Crystal & Symmetry & Case & Theory & Result \\
\hline
In₂ZnSr₂ & C2/m & neutral v_Sr defect (8-fold site), cell size N_atoms = 30 & r2SCAN & density of states within about 0.4 eV of the Fermi level 0.619 states/eV per atom \\
Rb2WClI3Br2 & Cm & - & PBEsol & density of states within about 0.4 eV of the Fermi level 0.790 states/eV per atom; shear modulus (Hill average) 5.29 GPa; Young's modulus (Hill average) 13.85 GPa; highest zone-centre vibration of the computed cell 303.8 cm⁻¹; Poisson's ratio (Hill average) 0.310; longitudinal speed of sound in a polycrystal 1.962 km/s \\
Hf6NiTe2 & P31m & Br substituting for Te, 1 in 6 & AM05 & density of states within about 0.4 eV of the Fermi level 0.700 states/eV per atom \\
TbRu3B2 & P6/mmm & - & PBEsol+SOC & density of states within about 0.4 eV of the Fermi level 1.278 states/eV per atom; largest spin moment on one atom 5.777 μB; largest orbital moment on one atom, in size 1.071 μB \\